Calculated properties

| formula | symmetry | system | method | G [GPa] | modulus of elasticity [GPa] | experimental value |
|---|---|---|---|---|---|---|
| MgFe2Al2HfV2O12 | P1 | - | r²SCAN+U | 89 | 233 | - |
| LaLiGe | No. 189 | NSP calculation | DFT-r2SCAN | 35 | 85.9 | - |
| D022 titanium trialuminide | No. 139 | - | DFT-r2SCAN | 97.5 | 228 | shear modulus = 93 GPa (tI8, polycrystal, average of single-crystal constants), Young's modulus = 215 GPa |
| Ta3WMn4 | Im-3m | - | DFT-r2SCAN | 133 | 342 | - |
| oP10-iron tetraboride | - | - | DFT-r2SCAN | 206 | 497 | - |
| GaCuLa2O6 | No. 155 | - | r²SCAN+U | 78 | 204 | - |
| CsRbO | R-3m | - | DFT-r2SCAN | 5 | 13 | - |
| Li3Ba3BeB23 | P4mm | - | DFT-r2SCAN | 113 | 264 | - |